Calculated properties

r2SCAN run on MgAlO(PO4) (No. 14) finished: electronic part of the relative permittivity (εel) = 2.40